bond scission of adsorbed CH3O that gives CH3* and O* on nickel (111); rev-vdW-DF2 (remark: not checked against measurements); reaction energy (each species adsorbed separately): -0.32 eV